DFT results

formula, symmetry, case, functional, calculated VBM–CBM gap [eV]
magnesium zirconium nitride (MgZrN2), I41/amd, "(101) surface, 4.0-Å-thick slab", r2SCAN+SOC, 2.1
titanium tungsten nickel silicide (TiWNi2Si2), P21/m, "(100) surface, 12.1-Å-thick slab", optB86b-vdW, 0.0
Bi2 Sb1 Sc1 Te6, Pm, -, HSE06+D3, 1.0
Ba8La, I4/mmm, -, WC, 0.0